When Al1 In3 P4 [R3m, no. 160] is calculated with DFT-PBEsol (remark: doubtful), the static dielectric constant is 13.0. When As1 O5 Ta1 [P4/nmm, no. 129] (-1.2% uniaxial deformation along [110]) is calculated with DFT-r2SCAN, the static dielectric constant is 14.4. We ran DFT-PBEsol on CsNa2As [Fm-3m] (remark: doubtful) and found that its static dielectric constant is 34.2. We ran DFT-PBEsol on Cd1 Cl2 F2 Rb2 [I4/mmm, no. 139] (at 3 gigapascals) and found that its static dielectric constant is 6.1.